Calculated properties

tetragonal Mg4ZnO5 (magnesium zinc oxide) [I4/m, #87], (310) slab by r2SCAN => surface energy 1.04 J/m2
orthorhombic NiPt2Te2 (nickel platinum telluride) [Ibam, #72], (010) slab, spin-restricted by r²SCAN+rVV10 => surface energy 0.39 J/m2
orthorhombic Sr2NiGe3 (strontium nickel germanide) [Fmmm, #69], (111) slab, alternative slab cut, spin polarization off by r2SCAN => surface energy 0.89 J/m2
Hf3TiSn4O12 [Pm], (031) surface by r2SCAN => surface energy 0.89 J/m2
tetragonal intermetallic ZrNi2Al5 [I4/mmm, #139], (101) slab, spin-restricted by r2SCAN => surface energy 1.82 J/m2
Ge2BAs [I-42d], (001) surface by r2SCAN (remark: may be polar) => surface energy 1.28 J/m2
orthorhombic Pb7CdZr4Ti4O24 [Fmm2, #42], (001) slab by r2SCAN => surface energy 0.66 J/m2
monoclinic intermetallic KSrBi2 [C2/m, #12], (001) slab by r2SCAN => surface energy 0.13 J/m2
Cu3BS4 [I-42m], (112) surface by r2SCAN => surface energy 0.55 J/m2
orthorhombic AgZnInTe3 (silver zinc indium telluride) [C2221, #20], (010) slab by r²SCAN+rVV10 => surface energy 0.45 J/m2
orthorhombic TiNb2B4 (titanium niobium boride) [Immm, #71], (112) slab by r2SCAN => surface energy 3.13 J/m2
Ta2Au [P42/mnm], (100) surface by r2SCAN => surface energy 2.45 J/m2
trigonal Sc18Mo2TeO36 [P-3, #147], (0001) slab by r2SCAN => surface energy 0.86 J/m2
Ca4HfN4 [P-1], (01-1) surface by r2SCAN => surface energy 1.07 J/m2
orthorhombic intermetallic CuIn [Pnma, #62], (100) slab by RPBE => surface energy 0.50 J/m2
CsZnBi [P-6m2], (11-21) surface by RPBE => surface energy 0.16 J/m2